Crystal, Symmetry, System, Theory, Remark, Result
CaMn2NP, Cmcm, "(100) face, 5.3 Å thin film", HSE06, -, density of states within about 0.2 eV of the Fermi level 0.273 states/eV per atom; spin polarisation near the Fermi level 36.54 %; largest spin moment on one atom 3.345 μB
TiRh2, Cmmm, -, r²SCAN+SOC, -, density of states within about 0.2 eV of the Fermi level 0.655 states/eV per atom
Rh2CuAl8, C2/m, "(010) face, 20.4 Å thin film", r²SCAN+SOC, -, density of states within about 0.2 eV of the Fermi level 0.320 states/eV per atom
Mg6IrPd2, P-3m1, -, SCAN+rVV10, -, density of states within about 0.2 eV of the Fermi level 0.326 states/eV per atom
CaZnAl, Imm2, "(100) face, 6.8 Å thin film", BLYP, -, density of states within about 0.2 eV of the Fermi level 0.678 states/eV per atom
CaNi2P4, Fddd, "(100) surface, 6.4 Å film", LDA, -, density of states within about 0.2 eV of the Fermi level 0.498 states/eV per atom
Z phase (TaCrN), -, "(100) face, 6.0 Å thin film", r2SCAN, -, density of states within about 0.2 eV of the Fermi level 0.710 states/eV per atom
BaCoRhGe2, I-4m2, "(100) surface, 8.1 Å film", optPBE-vdW, -, density of states within about 0.2 eV of the Fermi level 0.637 states/eV per atom
In6GaBi2, C2/m, "(001) face, 7.9 Å thin film", r2SCAN, -, density of states within about 0.2 eV of the Fermi level 0.411 states/eV per atom
Sr2GaSbP, P21/m, -, r²SCAN-L, -, density of states within about 0.2 eV of the Fermi level 0.402 states/eV per atom
TiPt4, Imma, -, HISS, -, density of states within about 0.2 eV of the Fermi level 0.497 states/eV per atom
Mg4GaSn, -, "(101) film, about 11 Å thick ({111} on the underlying cubic axes), with Li for the outermost Mg", MS1, doubtful, density of states within about 0.2 eV of the Fermi level 0.487 states/eV per atom